Cl⁺ fragment ion production via e⁻ + SiCl(NH2)2 → Si(NH2)2 + Cl⁺ + 2e⁻ in the gas phase by CCSD(T)//ωB97X-D3(BJ) (remark: not checked against measurements) => thermochemical threshold energy at 0 K 15.59 eV
bare W(110) surface, Cl atom (bonded to Hf) of intact adsorbed HfCl4, coverage 0.88 per nm² by r2SCAN on r2SCAN+rVV10 geometries => Bader charge of Cl (ground state) -0.63 e
InP (001) (clean, 2x4 mixed-dimer reconstruction), reaction AsH3(g) → AsH2* + H* (dissociative adsorption; AsH2 goes to the In atom and H to the P atom) at the two atoms of one dimer (bare In and bare P), 2.77 nm² cell by ωB97M-V//r2SCAN+rVV10 (remark: not checked against measurements) => adsorption energy before reaction (negative if bound) -0.51 eV, reaction energy (from the separated reactants to the product) -1.07 eV
monoclinic Ga2O3, interstitial hydrogen (H(i)), charge +1 by r2SCAN meta-GGA => distance from H to Ga (the 3rd nearest Ga) 2.47 Å, stretching force constant between H and Ga (the 3rd nearest Ga) 2.1 eV/Å², distance from H to Ga (the 4th to 5th nearest Ga) 2.52 Å, stretching force constant between H and Ga (the 4th to 5th nearest Ga) 2.3 eV/Å²
amorphous SiO2 terminated by -OSi(CH₃)₃ at 2.1 nm⁻² and -OH at 2.1 nm⁻², etch step (*O)3Si(OH) + H2O(g) → (*O)2Si(OH)2 + *OH (H2O breaking the Si-O back bond), at the Si that starts bonded to O at 1.60, O at 1.61, O at 1.62 and O at 1.65 Å, whose 1.65 Å bond breaks, 1.45 nm² cell by HSE06-D3(BJ)//r2SCAN+rVV10 (remark: r2SCAN+rVV10 missed its lab check on barriers; a higher saddle may lie on the way; one patch of a glass that a learned potential made; one site of one small amorphous model) => activation barrier (from the adsorbed state) 1.57 eV, transition-state energy (relative to the separated reactants) 1.09 eV, reverse barrier 1.13 eV
Ru(Me-amd)2(CO) adsorbed on Ru/Si-terminated CsCl-type RuSi(110), Me-amd: N,N'-dimethylacetamidinate by rev-vdW-DF2 => net Bader charge on the adsorbate -0.80 e, work function change on adsorption (one adsorbate per 1.7 nm²) -1.35 eV, highest harmonic wavenumber of the adsorbate 3061 cm-1
OH/NH-covered β-Si3N4(0001), with 6.0 OH nm⁻² and 6.0 NH nm⁻², reaction O-H* + Ru(acac)3 → O-Ru(acac)2* + Hacac (Ru(acac)3 = tris(acetylacetonato)ruthenium), 1.50 nm² cell by r2SCAN+rVV10 (remark: the saddle covers only part of the step; the slab has a lower form) => zero-point correction to the transition-state energy (relative to the separated reactants) 0.03 eV
adsorbed SiBr4 on the silicon-terminated (210) surface of TiSi (indexed with b < c < a) by rev-vdW-DF2 (remark: this method missed its lab check on binding energies) => harmonic free energy of adsorption at 10 Pa (200 °C) 0.48 eV, harmonic free energy of adsorption at 10 Pa (300 °C) 0.73 eV, harmonic free energy of adsorption at 10 Pa (400 °C) 0.98 eV
H-terminated Si(100)-(2×1), one H per surface dimer atom, reaction Si-H* + Ru(cymene)(chd) → Si-Ru(cymene)(chd·H)* (Ru(cymene)(chd) = (1,3-cyclohexadiene)(p-cymene)ruthenium), 1.18 nm² cell by rev-vdW-DF2//r2SCAN+rVV10 (remark: r2SCAN+rVV10 missed its lab check on barriers; a lower path may exist; crowded by its periodic images; the saddle covers only part of the step) => activation barrier (from the adsorbed state) 1.42 eV
Si2Cl6 on hydroxylated hexagonal La2O3(0001) at 10.0 OH nm⁻², coverage 0.83 per nm², intact by r2SCAN+rVV10 (remark: one of several forms of this termination; the surface is metastable, as it has a lower form; at best metastable, as a reacted form is lower in r2SCAN+rVV10; a bond of the surface opens) => shortest bond from adsorbate Cl to surface La 3.08 Å, shortest bond from adsorbate Si to surface O 1.60 Å, shortest hydrogen bond (O-H···Cl, from the surface's H to the acceptor) 2.22 Å, largest change in Si-Cl bond length on adsorption 0.338 Å, largest change in Si-Si bond length on adsorption 0.043 Å
w-Ga0.75Sc0.25N:B with B at 2.08% of cation sites, stress-free, one quasi-random Ga35Sc12BN48 cell, lowest unconstrained path found for polarization reversal in 48 formula units by HSE06 on r2SCAN+rVV10 geometries (remark: not checked against measurements) => switching barrier 78.3 meV per formula unit
amorphous phase of In-Ga-Zn-O with 4:2:3 cation stoichiometry, In atom (bonded to 5 O; 3.96 Å from the defect) at an O vacancy holding one H (charge -1; as H on metal; the missing O was bonded to 2 In and 1 Ga; nearest metals In at 1.9 Å, In at 2.1 Å, Ga at 2.9 Å, In at 3.1 Å and Ga at 3.2 Å) by r2SCAN meta-GGA (remark: not checked against measurements; a learned potential made the glass; it may ionize in a larger cell; metals trap two of the electrons, and in HSE06 such forms are almost never as stable as charge +1; includes a lasting rearrangement of the glass; without the cell's charged background, about 0.2 eV higher per unit of positive charge; with the core hole its sign may differ) => initial-state In 1s binding-energy shift (relative to its element's mean in the defect-free film) -0.02 eV, initial-state In 1s binding-energy shift (relative to the same atom without the defect) -0.09 eV
Al(CH3)Cl2* → Al(CH3)Cl* + Cl* on Cu(111) by r2SCAN+rVV10//rev-vdW-DF2 (remark: the same calculation in rev-vdW-DF2 missed its lab check) => activation barrier from the adsorbed reactant 0.25 eV, energy of the transition state relative to the gas-phase reactant -1.35 eV
one added water molecule (whole or as two hydroxyls) in amorphous In-Ga-Zn oxide (In:Ga:Zn = 3:2:1), at a site beside a void where it rests at charge 0 as two hydroxyls, with O bonded to Ga at 1.98 Å, In at 2.23 Å, In at 2.44 Å, and O bonded to Ga at 1.97 Å, In at 2.18 Å by DD-PBE0 (remark: a learned potential made the glass; not checked against measurements, and a related check on crystals missed; one site in one model) => energy as two hydroxyls less that as the whole molecule -0.98 eV
gas-phase reaction AsMe2(SMe) → AsMe2 + SMe by a collision-limit estimate on CCSD(T)//PBE0-D3(BJ) (remark: not checked against measurements) => log10 of an upper bound on the high-pressure rate constant in s⁻¹ (200 °C) -9.8, log10 of an upper bound on the high-pressure rate constant in s⁻¹ (300 °C) -5.0, log10 of an upper bound on the high-pressure rate constant in s⁻¹ (400 °C) -1.6
the reaction Al(CH3)2F* → Al(CH3)F* + CH3* on Al/Rh-terminated RhAl(110) by optB88-vdW//rev-vdW-DF2 (remark: the same calculation in rev-vdW-DF2 missed its lab check) => activation barrier from the adsorbed reactant 0.06 eV, energy of the transition state relative to the gas-phase reactant -1.62 eV
reaction 1/2 [RhCl(PF3)2]2(g) + 3/2 SiH2Cl2(g) → RhSi(s) + 2 PF3(g) + 1/2 SiCl2(g) + 3 HCl(g) by ωB97M(2) with measured sublimation enthalpies and rev-vdW-DF2's formation energy of the solid (remark: the same calculation in ωB97M-V missed its lab check) => reaction enthalpy at 298 K 1.62 eV
gas-phase dissociative electron attachment e⁻ + Rh(MeCp)(C4H6) → Rh(C4H6)⁻ + MeCp, ligand: butadiene by r2SCAN-D4//ωB97X-D3(BJ) (remark: not checked against measurements; a ground state's spin is unsure) => thermochemical threshold energy at 0 K 3.83 eV
Ru [P63/mmc], cleavage through a sheet of interstitial C in the (0001) plane, 3.95 C per nm² or 1 per 4 primitive cells of the plane, neutral cell, cut between atomic planes 2.13 Å apart, with C in the crystal before cleaving by r2SCAN meta-GGA => Bader charge of C -0.87 e, shortest C-Ru distance 2.01 Å, expansion normal to the sheet 0.15 Å
Ti(N(CH3)2)4 adsorbed on Si-terminated C54-TiSi2(111) precovered with 8.8 Si per nm², 1.82 nm² cell by r2SCAN+rVV10//rev-vdW-DF2 (remark: the same calculation in rev-vdW-DF2 missed its lab check on clean surfaces; the search may have missed a lower arrangement of the layer) => adsorption energy (negative if bound) -1.89 eV
non-crystalline In-Ga oxide of metal composition In:Ga = 1:1, In atom (bonded to 6 O; 3.50 Å from the defect) at an O vacancy holding two H (charge +2; as one H on metal and a hydroxyl; the missing O was bonded to 1 In and 2 Ga; nearest metals Ga at 1.8 Å, Ga at 1.9 Å, In at 2.4 Å, Ga at 3.4 Å and In at 3.8 Å) by LAK on r2SCAN geometries (remark: such values missed their lab check, which had only other elements; a learned potential made the glass) => quadrupole coupling C_Q of ¹¹⁵In 160 MHz
amorphous phase of In-Ga-Zn-O with 1:1:4 cation stoichiometry, O atom (neighbours Ga at 1.88 Å (which has 5 O), Zn at 1.93 Å (4 O), In at 2.06 Å (5 O)), defect-free, quenched sample 1 by LAK ΔSCF on r2SCAN geometries (remark: not checked against measurements; a learned potential made the glass) => core-level O 1s binding-energy shift (relative to its element's mean in the defect-free film) -0.25 eV
Al-terminated θ-CuAl2(110) / 3 atomic planes of Ta-terminated rock-salt TaN(111) / Al-terminated θ-CuAl2(110) junction, listed from the bottom up, matched at 3:7:3 surface cells, strained by up to 2.1%, each crystal's close-packed rows turned from the last one's by 17° then 17° by RPBE (remark: the same calculation in r2SCAN missed its lab check; an idealized interface; a layer is distorted or partly rebuilt) => work of adhesion (between the TaN and the upper CuAl2) 2.68 J/m²
amorphous MgSiO3, reaction Si-O + NH3 → Si-NH2 + H-O of one molecule with one Si-O bond, at one 1.63 Å bond picked as typical, with the attacked Si bonded to 4 O, and the leaving O to 2 Si at an angle of 125° to the bond by transition-state theory on r2SCAN+rVV10 (remark: not checked against measurements; a learned potential made the glass; other bonds change too; the search is unsure in glasses with a metal; rough, as the saddle's unstable mode wasn't resolved; no tunnelling or back reaction) => log10 of the rate per bond in s⁻¹ (in equilibrium with the gas at 1 bar, 400 °C) -16.6, log10 of the rate per bond in s⁻¹ (in equilibrium with the gas at 1 bar, 900 °C) -7.4
cleavage of the Si–Si bond in the Si cluster model Si(SiH3)3-SiH3 by aqueous F⁻, 3 further explicit waters, etchant at 1 mol/L, direct path with no adduct by DLPNO-CCSD(T)/CBS//B3LYP-D4 plus ωB97M-V/SMD solvation (remark: this method missed its lab check) => Gibbs energy of the reactant complex relative to the separated reactants (25 °C) 40.0 kJ/mol, Gibbs energy of the first transition state relative to the separated reactants (Si-F forms and Si-Si breaks, 25 °C) 143.3 kJ/mol, Gibbs energy of the intermediate relative to the separated reactants (with the bond broken and a new group on the center, 25 °C) 132.5 kJ/mol, Gibbs energy of the second transition state relative to the separated reactants (Si-O forms and H transfer, 25 °C) 143.1 kJ/mol, Gibbs energy of the product complex relative to the separated reactants (25 °C) 21.8 kJ/mol
reaction RuO2H2(g) + e⁻ → RuO2H⁺(g, rearranged) + H⁻(g) + e⁻ by PBE0-D3(BJ)//ωB97X-D3(BJ) (remark: not checked against measurements) => thermochemical threshold energy at 0 K 11.08 eV
M-phase (P21/c) ZrO2 (-101) film with 8 layers of metal ions and vacuum on both sides, with 5 H2O taken up on each face per 35 Å² cell by r2SCAN+rVV10 (remark: not checked against measurements) => mean bond length in cation layer 1 (counted from the surface, mean of both faces) 2.144 Å, mean bond length in cation layer 2 (counted from the surface, mean of both faces) 2.145 Å, mean bond length in cation layer 3 (counted from the surface, mean of both faces) 2.144 Å, mean bond length in cation layer 4 (counted from the surface, mean of both faces) 2.143 Å
HfZrO4 [Pc], substitutional gold impurity at the hafnium site (Au(Hf)), an ordered alloy, in its lowest form at each charge by HSE06 hybrid DFT (remark: the supercell may bias an open shell's anisotropy; not checked against measurements) => slope of the formation energy with tensile biaxial strain in the (001) plane (charge 0) 13 meV/%, slope of the formation energy with tensile strain under uniaxial stress along [100] (charge 0) -17 meV/%
aqueous-phase Si–O bond scission in the SiO2 cluster model Si(OSiH3)(OH)2-OSiH3 by CH3COOH, 3 further explicit waters, etchant at 1 mol/L, associative path by ωB97M-V/C-PCM//B3LYP-D4 (remark: this method missed its lab check; in ωB97M-V/SMD it lies below a neighboring minimum, so is no barrier from that side) => Gibbs energy of the second transition state relative to the separated reactants (H transfer, 25 °C) 77.1 kJ/mol
unimolecular decomposition WHCl4⁻ → H + WCl4⁻ in vacuum by ωB97M-V//ωB97X-D3(BJ) (remark: not checked against measurements) => dissociation energy at 0 K 2.76 eV
O-covered TiN(111) (1 ML O in the sites the next N layer would occupy), 1/3 of the O carrying H, reaction O-H* + HfI4 → O-HfI3* + HI, 0.93 nm² cell, gas at 10 Pa by transition-state theory on r2SCAN+rVV10 (remark: this method missed its lab check on sticking probabilities) => Arrhenius activation energy of the reaction from the adsorbed state (250 °C) 0.58 eV, log10 of the prefactor of the reaction from the adsorbed state in s⁻¹ (250 °C) 12.2, log10 of the rate constant of the reaction from the adsorbed state in s⁻¹ (250 °C) 6.7, log10 of the reverse rate constant in s⁻¹ (250 °C) 8.1, log10 of the reaction probability per collision (250 °C) 0.0
α-quartz GeO2, interstitial arsenic (As(i)), in the lowest form on its migration path by HSE06 hybrid DFT (remark: a rival form or path lies close; not checked against measurements) => lowest principal value of the elastic dipole (positive if it expands the crystal) (charge +3, Fermi level at the valence band top) -2.4 eV, middle principal value of the elastic dipole (positive if it expands the crystal) (charge +3, Fermi level at the valence band top) -1.2 eV, highest principal value of the elastic dipole (positive if it expands the crystal) (charge +3, Fermi level at the valence band top) 7.3 eV